First-principles data

TaRhCu₂ in I4̄m2, point defect Rh_Ta⁰, 36-atom cell
functional: r2SCAN meta-GGA
density of states within about 0.4 eV of the Fermi energy: 0.502 states/eV per atom

Ag₆Cu in I4/mmm, point defect Cu_Ag⁰ (site 2 of 3), 35-atom cell
functional: r2SCAN meta-GGA
density of states within about 0.4 eV of the Fermi energy: 0.265 states/eV per atom

Ti₆RhCu in Fmmm, point defect Ag_Cu, 1 in 4
functional: HSEsol
density of states within about 0.4 eV of the Fermi energy: 0.672 states/eV per atom

Fe2Ir2O7 in Fd-3m
functional: r2SCAN meta-GGA
remark: not the ground state
density of states within about 0.4 eV of the Fermi energy: 0.482 states/eV per atom
spin polarisation of the electronic states near the Fermi level: 26.45 %
G_VRH: 81.41 GPa
aggregate Young's modulus Y (VRH): 216.8 GPa
C11: 386.4 GPa
C12: 128.7 GPa

Pd7Cu2 in P-31m
functional: rev-vdW-DF2
density of states within about 0.4 eV of the Fermi energy: 1.386 states/eV per atom

Au13Cu2 in P-1
functional: SG4
density of states within about 0.4 eV of the Fermi energy: 0.301 states/eV per atom

MgSc₁₄Hf in P4/mmm, point defect Va_Sc⁰ (site 1 of 5), 32-atom cell
functional: r2SCAN meta-GGA
density of states within about 0.4 eV of the Fermi energy: 1.634 states/eV per atom

Ti₂IrGe₂ in C2/m
functional: MS1
density of states within about 0.4 eV of the Fermi energy: 0.584 states/eV per atom

(001) TiAs surface in P2₁3, 10.0 Å film
functional: r2SCAN+SOC
density of states within about 0.4 eV of the Fermi energy: 0.589 states/eV per atom

Ir₈Ag₅Rh in Amm2
functional: r2SCAN+SOC
density of states within about 0.4 eV of the Fermi energy: 0.848 states/eV per atom

Ti2Co3IrPt2 in C2/m
functional: r2SCAN+SOC
remark: doubtful
density of states within about 0.4 eV of the Fermi energy: 0.567 states/eV per atom
largest atomic spin magnetic moment: 1.608 μB
maximum magnitude of the site-projected orbital moment: 0.067 μB

2H-TaS₂, point defect Hf_Ta, 7.14% Hf
functional: SCAN+rVV10
remark: doubtful: the cells may differ in a second way, such as a distortion that only some of them made, so their differences needn't come from the stated change
density of states within about 0.4 eV of the Fermi energy: 0.560 states/eV per atom